Task: estimate the r2SCAN on r2SCAN+rVV10 geometries result for a surface Ru atom (bonded to 2 H and 9 Ru, and to O of the adsorbate; level with the adsorbate-free surface's top heavy atom) beside reacted AlMe2(OiPr) (split into C4H10AlO (on Ru) and CH4 (with H from the slab, with no bond to the surface)) on 1 ML H(fcc)/Ru(0001) (0.99 nm⁻² coverage) (remark: other products may be lower).
Answer: Ru Bader charge (ground state) 0.26 e and Bader atomic charge q(Ru) in the core-hole final state, hole charge counted -0.05 e

Q: What does LAK on r2SCAN geometries give for an O atom (bonded to 4 In; 3.66 Å from the defect) at interstitial H (charge +1; as a hydroxyl; nearest metals Ga at 2.4 Å, In at 2.5 Å, Ga at 2.7 Å, Ga at 2.8 Å and In at 3.2 Å) in amorphous InGaZnO_x (In/Ga/Zn molar ratio 2/2/1) (remark: such values missed their lab check; a learned potential made the glass; the sign means little, as η is near 1)?
A: The ¹⁷O quadrupolar coupling constant C_Q is -1.94 MHz.

Task: estimate the r²SCAN result for Te_O in monoclinic hafnium dioxide (space group P21/c, monoclinic) (most stable geometry for each charge state) (remark: not checked against measurements).
Answer: defect relaxation volume in charge state +2 at EF = E_VBM 14.5 Å³, Ω_rel for q = +2 with EF at the conduction-band minimum 16.2 Å³, gradient of formation energy against tensile biaxial strain, (001) plane, charge +2, p-type limit (EF at VBM) -381 meV/% and formation energy change per unit tensile strain under [100] uniaxial stress, q = +2, EF at the valence band maximum -74 meV/%

Q: What does ωB97M-V without VV10//ωB97X-D3(BJ) give for gaseous Te(SiH3)Cl (name: chloro(silyl)tellurium) (remark: not checked against measurements)?
A: The mean static electronic polarizability volume α′ is 12.6 Å³.

Task: estimate the r²SCAN result for a Zn atom (neighbours O at 1.92, 1.97, 2.00 and 2.12 Å; H at 1.76 Å; nearest metal Zn at 2.88 Å; 1.76 Å from the defect) at interstitial H (charge 0; as H on metal; nearest metals Zn at 1.8 Å, Zn at 1.8 Å, In at 3.6 Å, In at 3.6 Å and Zn at 3.6 Å) in amorphous In-Zn-O with In:Zn = 1:1 (remark: a learned potential made the glass; this form is never the stable one in HSE06).
Answer: site-projected s spin magnetisation (PAW sphere) -0.013 electrons, p contribution to the atom's net spin in its projector augmented-wave (PAW) sphere 0.001 electrons and d component of the site-projected spin magnetisation (PAW sphere) 0.084 electrons

Task: estimate the ωB97M-V//r2SCAN+rVV10 result for the reaction O-H* + MoO2Br2 → O-MoO2Br* + HBr at a full inhibitor layer of (dimethylamino)trimethylsilane (bound by SiMe3(NMe2) + H* → SiC3H9* + C2H7N; 2.8 per nm²) on a-SiO2 with an OH site density of 4.1 sites/nm² (in-plane cell area 1.45 nm²) (remark: not checked against measurements; one patch of a glass that a learned potential made; the slab has a lower form).
Answer: ETS relative to the separated reactants 0.79 eV, Ea from the adsorbed state 1.30 eV, increase in TS energy caused by the inhibitor, relative to the uninhibited surface, each at its best site 0.77 eV, ΔE, separated reactants → adsorbed products -0.04 eV and reaction energy from the separated reactants to the separated products 0.22 eV

Q: What does B3LYP-D4/C-PCM with no outer waters give for [ZrCl(H2O)7]3+ in water (dodecahedral ligand environment, total spin 0)?
A: The O–H bond length of the H with the most positive partial charge is 0.973 Å, the vibrational ZPE is 467.6 kJ mol⁻¹ and the number of atoms coordinated to Zr is 8.

Q: What does RPBE//r2SCAN+rVV10 give for the reaction Si2H5* + H* → SiH2* + SiH4(g) (elimination from an adsorbed fragment; the group's SiH3 leaves with the other site's H, and its Si atom bonds to that site) at two bonded surface atoms (Si-Si2H5 and Si-H) on otherwise saturated H/Si(110) surface (A_cell = 1.25 nm²) (remark: not checked against measurements)?
A: The reaction energy to the separated products is 1.27 eV, the reaction energy (to the adsorbed products, before desorption) is 1.34 eV and the energy of desorption of the volatile reaction product is -0.07 eV.

Q: What does LAK on r2SCAN geometries give for an O atom (neighbours Ga at 1.84 Å (which has 3 O), Zn at 1.89 Å (4 O), Ga at 1.91 Å (4 O); 2.87 Å from the defect) at an O vacancy (charge +1; the missing O was bonded to 2 Ga and 1 Zn; nearest metals Ga at 1.6 Å, Ga at 1.8 Å, Zn at 2.0 Å, Zn at 3.1 Å and Ga at 3.7 Å) in underdense amorphous InGaZnO4 of density 5.24 g/cm³ (remark: not checked against measurements; a learned potential made the glass; this form is never the stable one in HSE06)?
A: The isotropic hyperfine interaction constant of the ¹⁷O nucleus is -56.3 MHz, the smallest-magnitude principal value of the ¹⁷O hyperfine tensor is -44.8 MHz, the intermediate-magnitude principal value of the ¹⁷O hyperfine tensor is -45.4 MHz and the largest-magnitude principal value of the ¹⁷O hyperfine tensor is -78.6 MHz.

Q: What does ωB97M-V//ωB97X-D3(BJ) give for the formation of H⁺ and MoHF2 by cleavage of the rearranged molecular ion MoH2F2⁺ in the gas phase (remark: not checked against measurements)?
A: The fragmentation energy at 0 K is 7.15 eV.

Q: What does HSE06 give for F on O's site next to a vacancy of Zn in wurtzite ZnO (space group P63mc) (charge +1, spin 1, about Cs symmetry, nucleus: Zn with 4 O at 1.94 to 2.01 Å, 2.01 Å from the atom with the most spin, mean of 2 alike, the higher in isotropic coupling's size of 2 such) (remark: the isotropic part lacks core polarization)?
A: The a_iso(⁶⁷Zn) is -9.55 MHz and the ⁶⁷Zn dipolar hyperfine coupling T (A∥ = a_iso + 2T) is -0.93 MHz.

Q: What does RPBE on rescaled PBEsol geometries give for adsorbed O* on the (111) facet of Pt (platinum) (space group Fm-3m, cubic) (non-reconstructed (332) vicinal, 12.8 Å terraces separated by close-packed type-B steps with triangular microfacets, O occupying fcc step sites 8.3 Å apart along the step, each binding 2 Pt on the step edge and 1 in the terrace) (remark: not checked against measurements)?
A: The E − E(most stable terrace site) is -0.25 eV.